| crystal | space group | method | magnetic moment [μB/atom] |
|---|---|---|---|
| tetragonal Gd$_2$ScO$_4$Cl | I4mm | r2SCAN | 0.00 |
| tetragonal Mg$_2$Hf$_2$Pd | I4/mmm | PBEsol | 0.00 |
| Li2PdO3 | C2/m | r2SCAN | 0.00 |
| monoclinic tin selenohypodiphosphate | Pc | r2SCAN+rVV10 | 0.00 |